First-principles data

Calculations on interstitial O at the coherent interface of C54 TiSi2(001) with O-terminated α-quartz SiO2(0001) (solute coverage of one atom per 0.59 nm², surface unit cells matched 1:1, relative rotation 0.1°, -2.9% and -3.4% strain on SiO2, a < b < c setting) with RPBE (remark: not checked against measurements; an idealized interface, with no sites tried inside the SiO2) yield a segregation energy at the most stable site, relative to an interstitial site in bulk TiSi2 (negative = favourable) of -2.72 eV.
With rev-vdW-DF2, we obtain for interstitial H at the coincidence interface of C54 TiSi2(001) with two sheets of graphene (one solute atom per 0.59 nm², matched at 1:4 surface cells, rotated by 0.1°, graphene strained by -2.8% and -3.4%, with a the shortest axis and c the longest) (remark: not checked against measurements; an idealized interface, with no sites tried inside the graphene) a segregation energy at the most stable site, relative to an interstitial site in bulk TiSi2 (negative = favourable) of -0.67 eV.
With r2SCAN meta-GGA, we obtain for F (interstitial) at the TiSi2(001)∥TiN(111) coincidence interface (Strukturbericht C54 TiSi2, Ti-terminated TiN) (most stable interstitial site, one solute atom per 1.38 nm², matched at 7:19 surface cells, rotated by 4.2°, TiN strained by -3.1% and -3.6%, with a the shortest axis and c the longest) (remark: not checked against measurements; an idealized interface, with no sites tried inside the TiN; may not be fully relaxed; the host has moments that may be an artifact; the interface was relaxed in a higher electronic state) an interstitial segregation energy with respect to bulk TiSi2 (negative if segregation is exothermic) of -2.93 eV.
Calculations on interstitial B at the coincidence interface of C54 TiSi2(001) with Si-terminated 3C-SiC(111) (solute coverage of one atom per 0.59 nm², surface unit cells matched 3:7, relative rotation 10.7°, 1.6% and 1% strain on SiC, a < b < c setting) with DFT (PBEsol) (remark: not checked against measurements; an idealized interface, with no sites tried inside the SiC) yield a segregation energy at the most stable site, relative to an interstitial site in bulk TiSi2 (negative = favourable) of -0.32 eV.
Calculations on interstitial F at the coincidence interface of C54 TiSi2(001) with bcc Ta(110) (most stable interstitial site, one solute atom per 1.18 nm², matched at 6:15 surface cells, rotated by 10.7°, Ta strained by 1.6% and 0.2%, with a the shortest axis and c the longest) with r2SCAN meta-GGA (remark: not checked against measurements; an idealized interface, with no sites tried inside the Ta) yield an interstitial segregation energy with respect to bulk TiSi2 (negative if segregation is exothermic) of -1.92 eV.
With r2SCAN meta-GGA, we obtain for interstitial nitrogen at the (131) twin boundary in C54 TiSi2 (area per solute 0.73 nm², axis convention a < b < c) (remark: not checked against measurements) a segregation energy at the most stable site, relative to an interstitial site in bulk TiSi2 (negative = favourable) of -1.00 eV.
Calculations on interstitial O at the metastable form of the coincidence interface of C54 TiSi2(001) with N-terminated wurtzite AlN(000-1) (solute coverage of one atom per 0.79 nm², surface unit cells matched 4:9, relative rotation 0.1°, 2.5% and 1.9% strain on AlN, a < b < c setting) with RPBE (remark: not checked against measurements; an idealized interface, with no sites tried inside the AlN; the clean interface may be only metastable) yield a segregation energy at the most stable site, relative to an interstitial site in bulk TiSi2 (negative = favourable) of -3.17 eV.
With RPBE, we obtain for interstitial N at the coincidence interface of C54 TiSi2(001) with Ta-terminated WC-type TaN(0001) (solute coverage of one atom per 1.38 nm², surface unit cells matched 7:19, relative rotation 4.2°, -1.2% and -1.8% strain on TaN, a < b < c setting) (remark: not checked against measurements; an idealized interface, with no sites tried inside the TaN) a segregation energy at the most stable site, relative to an interstitial site in bulk TiSi2 (negative = favourable) of -2.16 eV.